{"formula": "monoclinic (P21/c) ZrO2 with La on 12.5% of the cation sites, Ti on 6.25% of the cation sites and compensating vacancies on 3.12% of the O sites", "case": "stress-free, one quasi-random Zr26La4Ti2O62 cell", "xc": "HSE06", "mean strain-clamped static permittivity, electronic plus ionic": 22.8, "smallest principal component of the clamped static dielectric tensor": 18.9, "intermediate principal value of the clamped static dielectric tensor": 24.1, "largest principal static εr at constant strain": 25.4}
{"formula": "tetragonal P42/nmc Hf₀.₅Zr₀.₅O₂", "case": "clamped to the polar phase's (101) plane at 0% biaxial strain, in its own lowest orientation, one quasi-random Hf16Zr16O64 cell", "xc": "r2SCAN+rVV10", "remark": "this method missed its lab check", "mean strain-clamped static permittivity, electronic plus ionic": 57.6, "strain-clamped static relative permittivity normal to the film, c axis at about 45° to the normal": 48.4, "smallest principal component of the clamped static dielectric tensor": 17.5, "intermediate principal value of the clamped static dielectric tensor": 75.2, "largest principal static εr at constant strain": 80.1}
{"formula": "Hf₀.₅Zr₀.₅O₂ in the tetragonal P42/nmc structure with Sr replacing 3.12% of the cations, charge-balanced by vacancies on 1.56% of the O sites", "case": "clamped to the polar phase's (001) plane at -2% biaxial strain, in its own lowest orientation, one quasi-random Zr16Hf15SrO63 cell", "xc": "PBEsol", "remark": "the same calculation in r2SCAN+rVV10 missed its lab check; linear only in small fields", "mean strain-clamped static permittivity, electronic plus ionic": 51.7, "zero-frequency relative permittivity along the film normal at constant strain, with the tetrad axis parallel to the normal": 22.7, "smallest principal component of the clamped static dielectric tensor": 22.4, "intermediate principal value of the clamped static dielectric tensor": 57.4, "largest principal static εr at constant strain": 75.2}
{"formula": "rutile TiO2 with 2 Lu for Ti and 1 O vacancy in 8 formula units", "case": "lowest arrangement found, stress-free, space group Imm2, the ideal rutile cell's axes a ≤ b, single domain at 0 K and fixed strain", "xc": "r2SCAN+rVV10 with PBEsol's Born charges and ε∞", "remark": "this method missed its lab check; undoped rutile TiO2 comes out much too soft", "average static permittivity ⟨εs⟩": 33.5, "static κ along the a axis": 31.0, "static dielectric constant along b": 31.0, "static dielectric constant along c": 38.4}
{"formula": "C-alloyed polar Pca2₁ Hf₀.₅Zr₀.₅O₂ with C on 12.5% of cation sites", "case": "stress-free, one quasi-random Hf14Zr14C4O64 cell", "xc": "PBEsol", "remark": "linear only in small fields", "mean strain-clamped static permittivity, electronic plus ionic": 28.4, "clamped static relative permittivity along a (long axis)": 19.4, "constant-strain static dielectric constant, b-axis component": 26.7, "low-frequency dielectric constant along [001], the polar axis, at constant strain": 39.1}
{"formula": "monoclinic (P21/c) Hf0.5Zr0.5O2 with Ti on 25% of the cation sites", "case": "stress-free, one quasi-random Hf12Zr12Ti8O64 cell", "xc": "HSE06", "mean strain-clamped static permittivity, electronic plus ionic": 23.2, "smallest principal component of the clamped static dielectric tensor": 17.4, "intermediate principal value of the clamped static dielectric tensor": 22.4, "largest principal static εr at constant strain": 29.8}
{"formula": "Ba-substituted perovskite SrTiO₃ (1 Ba on Sr sites per 4 formula units)", "case": "stress-free, space group Pmm2, pseudocubic axes a ≤ b ≤ c, single domain at 0 K and fixed strain", "xc": "LDA", "remark": "the same calculation in r2SCAN+rVV10 missed its lab check; a lower form of the perovskite cell exists; a very soft mode makes the permittivity uncertain along one axis; functionals disagree over twofold along one direction; the cell is polar, so this may be a frozen ferroelectric's response; its symmetry isn't settled; omits the quantum motion that keeps real SrTiO3 non-polar", "average static permittivity ⟨εs⟩": 1220, "static κ along the a axis": 2990, "static dielectric constant along b": 333, "static dielectric constant along c": 333}
{"formula": "tetragonal (P42/nmc) ZrO₂ with Si on 6.25% of the cation sites, the dopants occupying adjacent cation planes in turn, normal to the c axis of the polar phase", "case": "stress-free, Zr30Si2O64 cell", "xc": "HSE06", "remark": "the same calculation in r2SCAN+rVV10 missed its lab check; the tetragonal cell is distorted, and is tetragonal only on average", "mean strain-clamped static permittivity, electronic plus ionic": 51.4, "smallest principal component of the clamped static dielectric tensor": 20.8, "intermediate principal value of the clamped static dielectric tensor": 41.5, "largest principal static εr at constant strain": 91.8}
{"formula": "tetragonal (P42/nmc) Hf0.5Zr0.5O2 with La on 6.25% of the cation sites and Ta on 6.25% of the cation sites", "case": "stress-free, one quasi-random Hf14Zr14La2Ta2O64 cell", "xc": "r2SCAN+rVV10", "remark": "this method missed its lab check", "mean strain-clamped static permittivity, electronic plus ionic": 53.3, "smallest principal component of the clamped static dielectric tensor": 22.1, "intermediate principal value of the clamped static dielectric tensor": 68.4, "largest principal static εr at constant strain": 69.5}
{"formula": "perovskite-phase CaTiO₃", "case": "(001) film at 0% biaxial strain, space group Pnma, pseudocubic axes a ≤ b, single domain at 0 K and fixed strain", "xc": "LDA", "remark": "the same calculation in r2SCAN+rVV10 missed its lab check; functionals disagree over twofold along one direction; r2SCAN+rVV10 overestimates undoped CaTiO3's permittivity", "average static permittivity ⟨εs⟩": 191, "static dielectric constant perpendicular to the film": 199, "static κ along the a axis": 181, "static dielectric constant along b": 194, "static dielectric constant along c": 199}
{"formula": "polar o-ZrO₂ with 12.5% of the cations replaced by La, placed by filling adjacent cation planes normal to its b axis in turn, and 3.12% of the O sites vacant for compensation", "case": "stress-free, Zr28La4O62 cell", "xc": "LDA", "remark": "linear only in small fields", "mean strain-clamped static permittivity, electronic plus ionic": 31.4, "clamped static relative permittivity along a (long axis)": 25.5, "constant-strain static dielectric constant, b-axis component": 27.2, "low-frequency dielectric constant along [001], the polar axis, at constant strain": 41.6}
{"formula": "Ce-alloyed polar Pca2₁ Hf₀.₅Zr₀.₅O₂ with Ce on 12.5% of cation sites", "case": "(111) film at -2% biaxial strain, one quasi-random Hf14Zr14Ce4O64 cell", "xc": "PBEsol", "remark": "not checked against measurements", "mean strain-clamped static permittivity, electronic plus ionic": 26.5, "ε⊥ (static, normal to the film plane, fixed strain)": 27.7, "mean high-frequency relative permittivity": 5.67, "clamped static relative permittivity along a (long axis)": 22.5, "constant-strain static dielectric constant, b-axis component": 27.5, "low-frequency dielectric constant along [001], the polar axis, at constant strain": 29.4}
{"formula": "NaCl-type MgO", "case": "(111) film clamped to the lattice of TiN, space group R-3m, pseudocubic axes a ≤ b ≤ c, single domain at 0 K and fixed strain", "xc": "LDA", "remark": "not checked against measurements; functionals give different space groups; r2SCAN+rVV10 misses the rise in permittivity seen in real (Be,Mg)O films", "average static permittivity ⟨εs⟩": 9.55, "static dielectric constant perpendicular to the film": 9.54, "static κ along the a axis": 9.55, "static dielectric constant along b": 9.55, "static dielectric constant along c": 9.55}
{"formula": "Ti-alloyed polar Pca2₁ HfO₂ with Ti on 6.25% of cation sites", "case": "(111) film at 0% biaxial strain, one quasi-random Hf30Ti2O64 cell", "xc": "LDA", "remark": "not checked against measurements", "mean strain-clamped static permittivity, electronic plus ionic": 22.8, "ε⊥ (static, normal to the film plane, fixed strain)": 22.8, "mean high-frequency relative permittivity": 5.32, "clamped static relative permittivity along a (long axis)": 20.5, "constant-strain static dielectric constant, b-axis component": 25.5, "low-frequency dielectric constant along [001], the polar axis, at constant strain": 22.3}
{"formula": "Si-substituted Hf₀.₅Zr₀.₅O₂ with the tetragonal P42/nmc structure and an Si cation fraction of 12.5%", "case": "stress-free, one quasi-random Hf14Zr14Si4O64 cell", "xc": "HSE06", "remark": "the same calculation in r2SCAN+rVV10 missed its lab check; the tetragonal cell is distorted, and is tetragonal only on average; the cell is held, and may deform if free", "mean strain-clamped static permittivity, electronic plus ionic": 28.7, "smallest principal component of the clamped static dielectric tensor": 18.9, "intermediate principal value of the clamped static dielectric tensor": 32.6, "largest principal static εr at constant strain": 34.5}
{"formula": "Sn-substituted perovskite SrTiO₃ (5 Sn on Ti sites per 8 formula units)", "case": "one quasi-random cell, stress-free, space group P1, pseudocubic axes a ≤ b ≤ c, single domain at 0 K and fixed strain", "xc": "LDA", "remark": "the same calculation in r2SCAN+rVV10 missed its lab check; the cell is polar, so this may be a frozen ferroelectric's response; omits the quantum motion that keeps real SrTiO3 non-polar", "average static permittivity ⟨εs⟩": 36.3, "static κ along the a axis": 41.1, "static dielectric constant along b": 41.8, "static dielectric constant along c": 25.9}